Formula  System  Method  Remark  Result
α-cristobalite SiO2(101) with 4.9 single silanols per nm²  C atom (in a molecule with no bond to the surface; bonded to 3 H and Si; one of 2 alike) of intact adsorbed SiMe2(OMe)2, coverage 0.61 per nm²  r²SCAN+rVV10  -  bond length C-H 1.09 Å; bond length C-Si 1.84 Å; height above the adsorbate-free surface's top heavy atom 2.6 Å
amorphous HfO2 with 6.7 OH per nm²  C atom (bonded to 3 H and C) of intact adsorbed HNEtMe, coverage 0.84 per nm²  r²SCAN+rVV10  one small patch, and a learned potential made the glass  bond length C-H 1.09 Å; bond length C-C 1.51 Å; height above the adsorbate-free surface's top heavy atom 0.0 Å